{"compound": "Cl atom adsorbed on the amorphous HfO2 surface at 6.7 OH/nm²", "system": "θ = 0.84 nm⁻²", "method": "r²SCAN+rVV10", "remark": "not checked against measurements; one small patch, and a learned potential made the glass", "E_ads (negative for stable adsorption) [eV]": -1.58, "adsorption energy with respect to 1/2 Cl2(g) [eV]": -0.28}